DFT results

GGA-PBEsol run on CuPt-ordered GaP0.5As0.5 (R3m), neutral Vac_As center, 28 atoms per supercell, pure elements as reference finished: E_f = 3.1 eV
optB88-vdW run on O6Sc2SiZn (P2_1/c), neutral Vac_Zn center, 40 atoms per supercell, pure elements as reference (remark: doubtful: it includes the strain energy of another functional's geometry) finished: E_f = 5.2 eV